Computed values

Within PBEsol+D3(BJ), ordered Cd0.5Hg0.5Se [P-4m2, no. 115] is found to have an isotropic shear modulus μ (Hill approximation) of 11.71 GPa, a Young's modulus (Voigt–Reuss–Hill average) of 33.12 GPa, an elastic stiffness coefficient c11 of 88.83 GPa, an elastic stiffness coefficient c12 of 46.91 GPa, an elastic stiffness coefficient c13 of 60.11 GPa and an elastic stiffness coefficient c33 of 70.51 GPa.

Zr2FeAl3 [P63/mmc] was studied in MACE-MPA-0 (machine-learned potential) (remark: not the ground state), where its isotropic shear modulus μ (Hill approximation) equals 63.58 GPa, its Young's modulus (Voigt–Reuss–Hill average) equals 163.0 GPa, its elastic stiffness coefficient c11 equals 200.0 GPa, its elastic stiffness coefficient c12 equals 95.18 GPa, its elastic stiffness coefficient c13 equals 79.81 GPa and its elastic stiffness coefficient c33 equals 211.0 GPa.

Within EAM (force field), intermetallic Au7Ni3 [C2/m, no. 12] is found to have an isotropic shear modulus μ (Hill approximation) of 37.07 GPa, a Young's modulus (Voigt–Reuss–Hill average) of 103.2 GPa, a Poisson's ratio (Voigt–Reuss–Hill average) of 0.392, a polycrystalline P-wave velocity of 3.523 km/s, an aggregate shear-wave velocity V_S of 1.483 km/s and a θ_D from elastic constants of 201.0 K.

barium tantalum rhodium oxide (BaTaRhO6) [P312, no. 149] was studied in DFT (PBEsol), where its isotropic shear modulus μ (Hill approximation) equals 34.55 GPa, its Young's modulus (Voigt–Reuss–Hill average) equals 92.43 GPa, its elastic stiffness coefficient c11 equals 182.4 GPa, its elastic stiffness coefficient c12 equals 95.50 GPa, its elastic stiffness coefficient c13 equals 62.37 GPa and its elastic stiffness coefficient c33 equals 103.0 GPa.

Within PET-OMat-S (machine-learned potential), ordered Ta0.4Nb0.6 [I4/mmm, no. 139] (in the Ta2Mo3 lattice) is found to have an isotropic shear modulus μ (Hill approximation) of 27.81 GPa, a Young's modulus (Voigt–Reuss–Hill average) of 80.53 GPa, an elastic stiffness coefficient c11 of 326.1 GPa, an elastic stiffness coefficient c12 of 224.7 GPa, an elastic stiffness coefficient c13 of 224.1 GPa and an elastic stiffness coefficient c33 of 325.7 GPa.

Within PET-OMat-S (machine-learned potential), AuNiS2 [P2/c] is found to have an isotropic shear modulus μ (Hill approximation) of 29.01 GPa, a Young's modulus (Voigt–Reuss–Hill average) of 78.64 GPa, an energy relative to the C2/c phase of 19.45 meV per atom, a Poisson's ratio (Voigt–Reuss–Hill average) of 0.355, a polycrystalline P-wave velocity of 4.111 km/s and an aggregate shear-wave velocity V_S of 1.948 km/s.

Within PET-OMat-S (machine-learned potential), SrBiFeSnO6 [R3, no. 146] (in the SrBiFeTiO6 lattice) is found to have an isotropic shear modulus μ (Hill approximation) of 67.12 GPa, a Young's modulus (Voigt–Reuss–Hill average) of 176.1 GPa, an elastic stiffness coefficient c11 of 269.1 GPa, an elastic stiffness coefficient c12 of 145.6 GPa, an elastic stiffness coefficient c13 of 93.62 GPa and an elastic stiffness coefficient c33 of 219.9 GPa.

Ba2CoSeO6 [Fm-3m, no. 225] was studied in PET-OMat-S (machine-learned potential), where its isotropic shear modulus μ (Hill approximation) equals 30.29 GPa, its Young's modulus (Voigt–Reuss–Hill average) equals 84.12 GPa, its elastic stiffness coefficient c11 equals 129.7 GPa, its elastic stiffness coefficient c12 equals 124.0 GPa, its elastic stiffness coefficient c44 equals 87.91 GPa and its Poisson's ratio (Voigt–Reuss–Hill average) equals 0.389.

Within DFT (PBEsol), sodium titanium fluoride (Na2TiF6) [P-31m, no. 162] (in the Na2ZrF6 lattice) is found to have an isotropic shear modulus μ (Hill approximation) of 18.56 GPa, a Young's modulus (Voigt–Reuss–Hill average) of 45.65 GPa, an elastic stiffness coefficient c11 of 48.99 GPa, an elastic stiffness coefficient c12 of 14.48 GPa and an elastic stiffness coefficient c13 of 17.10 GPa.

Within PET-OMat-S (machine-learned potential), molybdenum copper telluride (MoCu3Te4) [P-43m, no. 215] is found to have an isotropic shear modulus μ (Hill approximation) of 18.11 GPa, a Young's modulus (Voigt–Reuss–Hill average) of 44.41 GPa, an elastic stiffness coefficient c11 of 49.01 GPa, an elastic stiffness coefficient c12 of 16.02 GPa, an elastic stiffness coefficient c44 of 19.27 GPa and a Poisson's ratio (Voigt–Reuss–Hill average) of 0.226.

Within PET-OMat-S (machine-learned potential), zirconium nickel germanide (ZrNi3Ge2) [P63/mmc, no. 194] is found to have an isotropic shear modulus μ (Hill approximation) of 57.75 GPa, a Young's modulus (Voigt–Reuss–Hill average) of 154.3 GPa, an elastic stiffness coefficient c11 of 260.6 GPa, an elastic stiffness coefficient c12 of 160.7 GPa, an elastic stiffness coefficient c13 of 103.1 GPa and an elastic stiffness coefficient c33 of 192.6 GPa.

Within MACE-MPA-0 (machine-learned potential), CuAl3P2S2 [P-4m2] (on the lattice of CuAl3P2Se2) is found to have an isotropic shear modulus μ (Hill approximation) of 34.22 GPa, a Young's modulus (Voigt–Reuss–Hill average) of 85.44 GPa, an elastic stiffness coefficient c11 of 120.0 GPa, an elastic stiffness coefficient c12 of 15.92 GPa, an elastic stiffness coefficient c13 of 40.70 GPa and an elastic stiffness coefficient c33 of 77.27 GPa.